Calculated properties

At the HSE level, hexagonal ordered Hf0.5Zr0.5CuGa in P-6m2 (SL with (m, n) = (2, 2)) shows a density of states within about 0.4 eV of the Fermi level of 0.512 states/eV per atom.
At the GGA-PBEsol level, orthorhombic BiGeHgSb in I2_12_12_1 (SL with (m, n) = (1, 1)) shows a density of states within about 0.4 eV of the Fermi level of 0.183 states/eV per atom.
According to GGA-PBEsol, tetragonal AgCu2I4 in P-42m has a density of states within about 0.4 eV of the Fermi level of 0.710 states/eV per atom.
According to r2SCAN+rVV10, tetragonal Au3HfRhTi in P4mm (SL with (m, n) = (2, 2)) has a density of states within about 0.4 eV of the Fermi level of 0.525 states/eV per atom.
According to r²SCAN, cubic GaNiV6 in Pm-3 (SL with (m, n) = (1, 1)) has a density of states within about 0.4 eV of the Fermi level of 1.114 states/eV per atom, a spin polarisation near the Fermi level of 16.88 % and a largest spin moment on one atom of 0.377 μB.
At the r²SCAN level, tetragonal ordered MnAl0.5In0.5 in P4/mmm shows a density of states within about 0.4 eV of the Fermi level of 0.574 states/eV per atom, a spin polarisation near the Fermi level of -47.13 % and a largest spin moment on one atom of 3.650 μB.
At the AM05 level, hexagonal Al5Mo in P6_322 shows a density of states within about 0.4 eV of the Fermi level of 0.199 states/eV per atom.
At the r2SCAN+rVV10 level, Ti2Zn3Rh3 in R-3m (1 + 1 superlattice) shows a density of states within about 0.4 eV of the Fermi level of 0.828 states/eV per atom.
At the GGA-PBEsol level, tetragonal AsIrLaRuSi in P4mm (SL with (m, n) = (2, 2)) shows a density of states within about 0.4 eV of the Fermi level of 0.484 states/eV per atom.
According to GGA-PBEsol, tetragonal CuLiRu2Sc4 in P4/mmm (SL with (m, n) = (1, 1)) has a density of states within about 0.4 eV of the Fermi level of 0.586 states/eV per atom, a shear modulus (Hill average) of 41.56 GPa, a Young's modulus (Hill average) of 110.7 GPa, a Poisson's ratio (Hill average) of 0.332, a longitudinal speed of sound in a polycrystal of 5.376 km/s and a transverse speed of sound in a polycrystal of 2.699 km/s.
According to MS-PBEl, tetragonal ordered Fe2NiAl0.5Ga0.5 in P-4m2 (SL with (m, n) = (1, 1)) has a density of states within about 0.4 eV of the Fermi level of 0.470 states/eV per atom, a spin polarisation near the Fermi level of -2.09 % and a largest spin moment on one atom of 2.770 μB.
At the r²SCAN level, monoclinic HfSc3 in P2_1/m (remark: doubtful: the average over energy may be far from the value at the Fermi level itself, and can even change the other way) shows a density of states within about 0.4 eV of the Fermi level of 1.413 states/eV per atom.